DFT results

At the r2SCAN meta-GGA level, Zn₂AuSr₅ (I4/mcm) shows a ρλ product along the least favorable axis of 42.6 ×10⁻¹⁶ Ω m².
At the r2SCAN meta-GGA level, PtPdTi₄ (P4/mmm) shows a ρλ product along the least favorable axis of 18.2 ×10⁻¹⁶ Ω m².